Simulation summary

When Mo₂V₂Se₃Te₅ (space group Pm) is calculated with RPBE, the D(E) averaged from about 0.4 eV below to about 0.4 eV above EF is 0.488 states/eV per atom. We ran r²SCAN on V_In[0] in ordered In₀.₅Ga₀.₅Te (space group R3̄m) (28-atom host supercell) and found that its D(E) averaged from about 0.4 eV below to about 0.4 eV above EF is 0.339 states/eV per atom.